Computed values

compound & system & theory & remark & initial-state Ga 2p binding-energy shift caused by the defect (one atom 1.9 Å from the defect's centre, the lower in value of 2 sorts there) [eV] & initial-state Ga 2p binding-energy shift caused by the defect (mean over 2 atoms 1.9 Å from the defect's centre, the higher in value of 2 sorts there) [eV] & initial-state Al 2p binding-energy shift caused by the defect (one atom 1.9 Å from the defect's centre) [eV] & initial-state N 1s binding-energy shift caused by the defect (one atom 3.0 Å from the defect's centre) [eV] & initial-state N 1s binding-energy shift caused by the defect (mean over 2 atoms 3.1 Å from the defect's centre, the lower in value of 2 sorts there) [eV] & initial-state N 1s binding-energy shift caused by the defect (mean over 4 atoms 3.1 Å from the defect's centre, the higher in value of 2 sorts there) [eV] \\
\hline
fully strained Al$_{0.25}$Ga$_{0.75}$N on (0001) GaN & N vacancy (charge 0; spin moment 1 μB; 1.6 Å into the Al0.25Ga0.75N from the interface at the N face (000-1) of GaN; nearest its centre are Ga at 1.9 Å, Ga at 1.9 Å and Ga at 1.9 Å) in a stack & PBEsol on HSE06 geometries & atoms' shifts narrowly missed their lab check; one small model of the interface; the alloy is an ordered stand-in & 0.17 & 0.30 & 0.65 & 0.25 & 0.04 & 0.13 \\